{"compound": "Ir3ZnGa4", "space_group": "P-4n2", "system": "(103) surface", "method": "DFT (r2SCAN)", "γ_surf [J m⁻²]": 1.33}
{"compound": "Li6Mg7Ni12Ta2O27", "space_group": "P-3m1, no. 164", "system": "temperature: 300, mass of: Ta, mass: 58.7", "method": "Boltzmann equation in r2SCAN+U, with Ta's mass set to 58.7", "remark": "without scattering by spins", "Tr(κ_ph)/3 at T = 300 K from the phonon Boltzmann equation at the r2SCAN+U level, with one atomic species assigned a different mass [W/mK]": 8.56, "lattice thermal conductivity along the most conductive direction at 300 K from the Boltzmann transport equation (r2SCAN+U, atomic mass of one element changed) [W/mK]": 9.26, "minimum over directions of the lattice thermal conductivity κ_l at 300 K from r2SCAN+U Boltzmann transport with mass substitution on one element [W/mK]": 8.21, "r²SCAN+U Boltzmann-transport phonon thermal conductivity anisotropy factor (maximum/minimum) at 300 K with one element's atomic mass altered": 1.13, "directionally averaged lattice thermal conductivity of the isotopically pure crystal at 300 K from the Boltzmann transport equation using r²SCAN+U, with an altered atomic mass for one element [W/mK]": 8.82, "lattice thermal conductivity along the a axis at 300 K from the Boltzmann transport equation using r²SCAN+U, with the mass of one element altered [W/mK]": 8.21}
{"compound": "MgAu2O3", "space_group": "P6_322, no. 182", "method": "DFT (r2SCAN)", "ΔH_f [eV/atom]": -1.10}
{"compound": "FePt3Be2", "space_group": "P4/mmm", "method": "DFT (r2SCAN)", "volumetric mass density [g/cm^3]": 14.96, "energy relative to the most stable decomposition products [meV/atom]": -5, "crystal binding energy relative to isolated atoms [eV/atom]": 5.53, "density of states at the Fermi energy [per eV per atom]": 0.26}
{"compound": "AlRe3O12", "space_group": "C2/c, no. 15", "method": "r2SCANh", "ΔH_f [eV/atom]": -1.88}
{"compound": "Mo2Mn3Ge3", "space_group": "P6_3/mcm, no. 193", "method": "DFT (r2SCAN)", "blueshift of the highest-frequency Raman-active mode under 1% linear compression [1/cm]": 15.5}
{"compound": "TlAuS(010)", "space_group": "Pmma, no. 51", "method": "DFT (r2SCAN)", "ionization potential [eV]": 4.41}
{"compound": "OsSi2S2", "space_group": "P21/c", "method": "DFT (r2SCAN)", "net spin moment [Bohr magnetons per atom]": 0.00}
{"compound": "LaYB2O6", "space_group": "P-1, no. 2", "system": "temperature: 300", "method": "Boltzmann equation in PET-MAD, on a structure that the potential relaxed and DFT didn't", "Tr(κ_L)/3 at 300 K (BTE, ML interatomic potential) [W/mK]": 1.02, "highest principal lattice thermal conductivity at 300 K from the Peierls–Boltzmann equation with a machine-learned force field [W/mK]": 1.19, "min. principal κ_L (300 K, BTE, MLIP) [W/mK]": 0.77, "κ_L anisotropy (max/min) at 300 K from the phonon BTE with an ML potential": 1.55, "direction-averaged LTC in the isotopically pure limit at 300 K (MLP-based phonon BTE) [W/mK]": 1.03, "mean relative phonon linewidth at 300 K (BTE, machine-learning potential) [%]": 6.45}
{"compound": "Sc3C4", "space_group": "P4/m, no. 83", "method": "DFT (r2SCAN)", "modulus of rigidity (G) [GPa]": 79, "Young's modulus [GPa]": 198}
{"compound": "KSc2GaO5", "space_group": "P6_3/mmc, no. 194", "method": "hybrid DFT (HSE06)", "calculated bandgap energy [eV]": 5.24}
{"compound": "CsHo2Te3", "space_group": "R3m", "method": "DFT (r2SCAN)", "K_0 [GPa]": 38}